LaCuZnSb2 (P3m1) | r²SCAN | total magnetic moment per atom 0.00 μ_B/atom
Cs₂Pb₂Si₄O₁₁ (P1) | r²SCAN | total magnetic moment per atom 0.00 μ_B/atom
Cr3TiN4 (Pm-3m) | r²SCAN | total magnetic moment per atom 0.34 μ_B/atom
antiperovskite Ca3PbO (Pm-3m) | r²SCAN | total magnetic moment per atom 0.00 μ_B/atom
rock-salt BaS (Fm3̄m) | vdW-DF-cx | total magnetic moment per atom 0.00 μ_B/atom
CaGa₂As₂ (R3̄m) | rev-vdW-DF2 | total magnetic moment per atom 0.00 μ_B/atom
Zr₂ONI₂ (Pmm2) | rev-vdW-DF2 | total magnetic moment per atom 0.00 μ_B/atom
AgICl2 (Ibam) | r2SCAN+D4 | total magnetic moment per atom 0.00 μ_B/atom
TlVO₃ (Pbcm) | r2SCAN+rVV10 | total magnetic moment per atom 0.00 μ_B/atom
Ti₄ON₃ (R3̄m) | r²SCAN | total magnetic moment per atom 0.00 μ_B/atom
CdGeP2S6 (P3) | r2SCAN+D4 | total magnetic moment per atom 0.00 μ_B/atom
MgAl2Te2Se2 (R-3m) | r2SCAN+rVV10 | total magnetic moment per atom 0.00 μ_B/atom
RaPtHgIn₂ (I4mm) | r2SCAN+rVV10 | total magnetic moment per atom 0.00 μ_B/atom
ThBe₂H₂ (Pmna) | r²SCAN | total magnetic moment per atom 0.00 μ_B/atom
Pt₂H (Cm) | r2SCAN+rVV10 | total magnetic moment per atom 0.00 μ_B/atom
TaO₂F (P3₁21) | r²SCAN | total magnetic moment per atom 0.00 μ_B/atom
Nb₂BN (Cmcm) | r2SCAN+rVV10 | total magnetic moment per atom 0.00 μ_B/atom
Na₂Li₂MgTl₅ (P4/mbm) | r²SCAN | total magnetic moment per atom 0.00 μ_B/atom
mohite (Cu₂SnS₃) | r²SCAN | total magnetic moment per atom 0.00 μ_B/atom
HgReO₄ (P2₁/c) | r2SCAN+rVV10 | total magnetic moment per atom 0.00 μ_B/atom
USc₂C₃ (Immm) | r²SCAN | total magnetic moment per atom 0.00 μ_B/atom
Tc₃Mn (Pm3̄m) | r²SCAN | total magnetic moment per atom 0.00 μ_B/atom
LaHfN₂ (R3̄m) | r2SCAN+rVV10 | total magnetic moment per atom 0.00 μ_B/atom
TiNb2B4C (R-3m) | r²SCAN | total magnetic moment per atom 0.00 μ_B/atom
Li₂ClF₃ (C2/m) | r2SCAN+rVV10 | total magnetic moment per atom 0.00 μ_B/atom
HgAlS₂ (P2₁/c) | r2SCAN+rVV10 | total magnetic moment per atom 0.00 μ_B/atom
LaAu₂ThN₂ (P4mm) | r²SCAN | total magnetic moment per atom 0.00 μ_B/atom
YPt₂Ga₂ (I4/mmm) | r²SCAN | total magnetic moment per atom 0.00 μ_B/atom
AgTl₂ (I4/mcm) | r²SCAN | total magnetic moment per atom 0.00 μ_B/atom
Zr₂Ni₂In (P4/mbm) | PBEsol | total magnetic moment per atom 0.00 μ_B/atom
AgSb₂ (Pa3̄) | r²SCAN | total magnetic moment per atom 0.00 μ_B/atom
ZrRe₂ (Fd3̄m) | r²SCAN | total magnetic moment per atom 0.00 μ_B/atom